Calculated properties

[DFT-PBEsol] MgZnGeO4 in Imma: average ε∞ = 4.048, polarization-averaged long-wavelength refractive index = 2.012
[DFT-PBEsol] TlPF4 in C2: average ε∞ = 2.650, polarization-averaged long-wavelength refractive index = 1.628